DFT results

compound  space group  system  functional  remark  surface formation energy [J/m^2]
trigonal Y$_3$Sb$_2$S  P$\bar{3}$m1  (10$\bar{1}$0) slab, 14.4 Å film  r2SCAN  -  1.39
tetragonal ZrNb$_4$Mn$_5$  P4/mmm  (110) slab, 4.3 Å film  r2SCAN  doubtful  1.92